Simulation summary

tetragonal ordered Hf0.75Zr0.25N in #123
functional: r2SCAN meta-GGA
lattice constant a: 3.208 Å
lattice constant c: 9.096 Å
density: 12.11 g/cm³
mean distance to the nearest neighbour: 2.257 Å

monoclinic magnesium metagermanate in #11, biaxially strained by +1.2% in the (001) plane
functional: HSE06+D3
longest distance from O to its first shell of neighbours: 1.782 Å
strain normal to the (001) plane: -1.367 %

cubic ScNiCoIn in #216, with the lattice vectors of ScIrCoIn
functional: r2SCAN meta-GGA
mean distance to the nearest neighbour: 2.733 Å
mean distance from the Ni site to its 8 nearest neighbours: 2.733 Å

BaPdHgIn in R3m
functional: PET-MAD-S 1.6 (machine-learned potential)
volume: 28.9 Å³/atom

tetragonal ordered Ga0.2Al0.8P in #82
functional: r2SCAN meta-GGA
volume: 20.4 Å³/atom

cubic IrCu7 in #225
functional: r2SCAN meta-GGA
electron-phonon coupling constant λ: 0.155
electrons' mean free path at 300 K: 16.45 nm

orthorhombic Ni5As in #65
functional: DFT (PBEsol)
density: 9.438 g/cm³
mean distance to the nearest neighbour: 2.465 Å
lattice constant a: 3.542 Å
lattice constant b: 10.39 Å
lattice constant c: 3.522 Å
mean distance from the Ni site to its 12 nearest neighbours: 2.481 Å

tetragonal Sc2GaN3 in #139, P = 6 GPa
functional: r2SCAN meta-GGA
volume: 10.6 Å³/atom